Simulation summary

orthorhombic TiPdSi2 (space group Pmc21) was studied in PBEsol, where its average DOS within approximately ±0.2 eV of the Fermi level equals 0.431 states/eV per atom.
A (11-20) slab of trigonal SnSi3C4 (space group P3m1) (film 8.0 angstroms in thickness) was studied in PBEsol, where its γ_surf equals 2.21 J m⁻².